DFT results

r²SCAN+rVV10 gives Al1 Ge2 Te3 Zr3 (space group Pmmn, No. 59) a modulus of rigidity of 65 GPa and a Young modulus of 158 GPa.
r²SCAN predicts that Ge1 Ni1 Ti1 (space group Pnma, No. 62) has a magnetization M of 0.00 Bohr magnetons per atom.
r²SCAN predicts that Ge1 Nd1 Pb1 (space group Cmcm, No. 63) has a modulus of rigidity of 33 GPa and a Young modulus of 83 GPa.
r²SCAN predicts that Ca2 Ga3 Pt1 (space group Cm, No. 8) has a density of 6.52 g/cm^3, a signed distance to the hull of all other phases (positive above) of 2 meV/atom, a cohesive energy of 3.85 eV atom⁻¹ and a DOS at the Fermi level of 0.31 per eV per atom.
r²SCAN gives Rb2 Sc6 Se9 (space group P3̄1m, No. 162) a modulus of rigidity of 26 GPa and a Young modulus of 65 GPa.
r²SCAN+rVV10 gives Au4 Cu2 Pd3 Sn1 (space group R3̄m, No. 166) a formation energy per atom of -0.17 eV atom⁻¹.
r²SCAN predicts that Cu3 Mg2 Pt1 (112̄3) (space group R3̄m, No. 166) has an E_vac − E_F of 4.15 eV.
HSE predicts that ordered BeTe₀.₅Se₀.₅ (space group I4̄2d, No. 122) has a p-type Fermi surface complexity factor calculated with the HSE06 hybrid functional of 1.0, a hole mass m_h along the lowest-mass direction with the HSE06 hybrid functional of 0.50 m0, a largest eigenvalue of the HSE06 hole effective mass tensor of 0.58 m0, a smallest HSE06-calculated vertical energy distance from the hole band to the next band near the VB edge of 0.04 eV, an assured hole Fermi surface complexity factor (HSE06) of 1.0 and an assured hole density-of-states effective mass (HSE06) of 0.54 m0.